Computed values

When a neutral Al-on-Sb antisite defect in ordered AlP₀.₅As₀.₂₅Sb₀.₂₅ [Amm2, #38] (32-atom cell) is calculated with r2SCAN+D3(BJ) (remark: doubtful), the M_tot per cell is 0.147 Bohr magnetons and the highest spin magnetic moment among all atomic sites is 0.015 Bohr magnetons.
We ran HSE06 hybrid DFT on a neutral Al-on-Pt antisite defect in Ti₂PtAl₃ [P6₃/mmc, #194] (36-atom cell) (remark: doubtful) and found that its M_tot per cell is 14.11 Bohr magnetons.
We ran r2SCAN+D3(BJ) on P substituting for Se (next to 1 Cd and 3 Mg) in MgCdZnSe₃ [P3m1, #156] (1 in 12) (remark: doubtful: the moment doesn't fit the electron count, so bands are partly filled on this k-mesh) and found that its M_tot per cell is 0.776 Bohr magnetons and its highest spin magnetic moment among all atomic sites is 0.281 Bohr magnetons.
When neutral H at an interstitial site in KNa₂YI₆ [R3, #146] (30-atom cell) is calculated with mBEEF, the M_tot per cell is 1 Bohr magnetons and the highest spin magnetic moment among all atomic sites is 0.226 Bohr magnetons.
When C substituting for Se in PbSe₂ [I4/mcm, #140] (6.25% C) is calculated with DFT-LDA (remark: doubtful), the M_tot per cell is 0.247 Bohr magnetons and the highest spin magnetic moment among all atomic sites is 0.078 Bohr magnetons.
We ran OFR2 on the neutral Cd vacancy (site 1 of 6) in ordered Cd₀.₇₅Zn₀.₂₅S [P3m1, #156] (48-atom cell) (remark: doubtful: the moment doesn't fit the electron count, so bands are partly filled on this k-mesh) and found that its M_tot per cell is 0.728 Bohr magnetons and its highest spin magnetic moment among all atomic sites is 0.102 Bohr magnetons.
When Si substituting for P in ordered AlP₀.₂₅As₀.₇₅ [P4̄m2, #115] (1 in 4) is calculated with r2SCAN+D3(BJ)-ATM (remark: doubtful), the M_tot per cell is 0.259 Bohr magnetons and the highest spin magnetic moment among all atomic sites is 0.069 Bohr magnetons.
We ran GGA-PBEsol on Cl substituting for Se in stannite-type Cu₂HgSnSe₄ (1 in 16) (remark: doubtful: the moment doesn't fit the electron count, so bands are partly filled on this k-mesh) and found that its M_tot per cell is 0.654 Bohr magnetons and its highest spin magnetic moment among all atomic sites is 0.089 Bohr magnetons.
When Ir substituting for Co (site 1 of 2) in Co3C2Se2O10 [C2/m] (1 in 6) is calculated with r2SCAN+rVV10, the M_tot per cell is 14 Bohr magnetons and the highest spin magnetic moment among all atomic sites is 2.627 Bohr magnetons.
When Mg substituting for Fe in RbFeS2 [Immm] (1 in 8) is calculated with DFT-LDA, the M_tot per cell is 4.072 Bohr magnetons and the highest spin magnetic moment among all atomic sites is 3.232 Bohr magnetons.
We ran r2SCAN meta-GGA on a neutral Fe-on-Sn antisite in TaMnFeSn [F-43m] (32-atom cell) (remark: doubtful: the moment doesn't fit the electron count, so bands are partly filled on this k-mesh) and found that its M_tot per cell is 38.96 Bohr magnetons and its highest spin magnetic moment among all atomic sites is 3.130 Bohr magnetons.
We ran rVV10 on In substituting for Cu (site 1 of 2) in Cu₂ZnSnO₄ [Pmm2, #25] (1 in 8) and found that its M_tot per cell is 0.022 Bohr magnetons and its highest spin magnetic moment among all atomic sites is 0.506 Bohr magnetons.
When Si substituting for Ga (site 2 of 3) in Ga3Al3B2P8 [R3m] (16.7% Si) is calculated with r2SCAN meta-GGA (remark: doubtful), the M_tot per cell is 0.222 Bohr magnetons and the highest spin magnetic moment among all atomic sites is 0.026 Bohr magnetons.
We ran r2SCAN meta-GGA on B substituting for Si in Li2CdSiO4 [Pmn21] (1 in 4) and found that its M_tot per cell is 1 Bohr magnetons and its highest spin magnetic moment among all atomic sites is 0.443 Bohr magnetons.
We ran r2SCAN meta-GGA on Ba substituting for K in KHClI [Pm, #6] (1 in 8) and found that its M_tot per cell is 1 Bohr magnetons and its highest spin magnetic moment among all atomic sites is 0.193 Bohr magnetons.
We ran vdW-DF2 on Co substituting for Ni in InNiO₃ [R3c, #161] (1 in 8) (remark: doubtful) and found that its M_tot per cell is 7 Bohr magnetons.
We ran r2SCAN meta-GGA on Sb substituting for Sn (site 1 of 2) in CsRbMgSn [Amm2] (1 in 8) (remark: doubtful) and found that its M_tot per cell is 0.250 Bohr magnetons and its highest spin magnetic moment among all atomic sites is 0.024 Bohr magnetons.
We ran GGA-PBEsol on Bi substituting for Pb in 4H-PbI₂ (25% Bi) (remark: doubtful) and found that its M_tot per cell is 0.152 Bohr magnetons and its highest spin magnetic moment among all atomic sites is 0.061 Bohr magnetons.
When Mn substituting for Ti in TiPdSi [Pnma, #62] (12.5% Mn) is calculated with r2SCAN+rVV10 (remark: doubtful: the moment doesn't fit the electron count, so bands are partly filled on this k-mesh), the M_tot per cell is 3.247 Bohr magnetons and the highest spin magnetic moment among all atomic sites is 3.901 Bohr magnetons.
When neutral H at an interstitial site in glaserite K₁.₅Na₀.₅SO₄ (28-atom cell) is calculated with GGA-PBEsol, the M_tot per cell is 1 Bohr magnetons and the highest spin magnetic moment among all atomic sites is 0.296 Bohr magnetons.
When the neutral Au vacancy in Na₄AuCoO₅ [Cmcm, #63] (44-atom cell) is calculated with GGA-PBEsol, the M_tot per cell is 15 Bohr magnetons and the highest spin magnetic moment among all atomic sites is 2.643 Bohr magnetons.
When Ge substituting for Ga in K₂LiGaF₆ [Fm3̄m, #225] (1 in 4) is calculated with SCAN, the M_tot per cell is 1 Bohr magnetons and the highest spin magnetic moment among all atomic sites is 0.419 Bohr magnetons.
When the neutral F vacancy (next to 1 Cr) in Na₂NiCrF₇ [Imma, #74] (44-atom cell) is calculated with r2SCAN meta-GGA (remark: not the ground state), the M_tot per cell is 21 Bohr magnetons and the highest spin magnetic moment among all atomic sites is 3.137 Bohr magnetons.
When K substituting for Sr (10-fold site) in Sr₃AlO₄F [I4/mcm, #140] (1 in 12) is calculated with r2SCAN meta-GGA, the M_tot per cell is 1.001 Bohr magnetons and the highest spin magnetic moment among all atomic sites is 0.081 Bohr magnetons.
We ran r2SCAN+D3(BJ) on the neutral K vacancy (site 2 of 2) in K₄Hf₅O₁₂ [P3̄m1, #164] (42-atom cell) (remark: doubtful: the moment doesn't fit the electron count, so bands are partly filled on this k-mesh) and found that its M_tot per cell is 0.875 Bohr magnetons and its highest spin magnetic moment among all atomic sites is 0.237 Bohr magnetons.
When the neutral Cl vacancy in ordered CsCl₀.₇₅Br₀.₂₅ [Pm3̄m, #221] (32-atom cell) is calculated with r2SCAN meta-GGA, the M_tot per cell is 1 Bohr magnetons and the highest spin magnetic moment among all atomic sites is 0.022 Bohr magnetons.
When Ni substituting for In in roquesite (CuInS₂) (1 in 10) is calculated with r2SCAN meta-GGA, the M_tot per cell is 2.977 Bohr magnetons and the highest spin magnetic moment among all atomic sites is 1.346 Bohr magnetons.
We ran r2SCAN+D3(BJ)-ATM on Hf substituting for Ta (site 2 of 2) in SrTa₄O₁₁ [P6₃22, #182] (1 in 8) and found that its M_tot per cell is 1 Bohr magnetons and its highest spin magnetic moment among all atomic sites is 0.410 Bohr magnetons.
We ran AM05 on Mg substituting for Pt in VPt₃ [Pm3̄m, #221] (4.17% Mg) (remark: doubtful: the k-mesh, or the interpolation on it, may be too coarse) and found that its M_tot per cell is 11.41 Bohr magnetons.
We ran GGA-PBEsol on Cu substituting for In in corundum-type In2O3 [R-3c] (6.25% Cu) and found that its M_tot per cell is 2 Bohr magnetons and its highest spin magnetic moment among all atomic sites is 0.895 Bohr magnetons.
We ran r2SCAN meta-GGA on Rh substituting for Y in YVO4 [I41/amd] (1 in 6) and found that its M_tot per cell is 4 Bohr magnetons and its highest spin magnetic moment among all atomic sites is 2.707 Bohr magnetons.
We ran DFT-LDA on In substituting for Sn (site 1 of 3) in ordered Sn₀.₁₈₇₅Ge₀.₆₈₇₅Si₀.₁₂₅ [P3m1, #156] (1 in 9) (remark: doubtful) and found that its M_tot per cell is 0.000 Bohr magnetons and its highest spin magnetic moment among all atomic sites is 0.000 Bohr magnetons.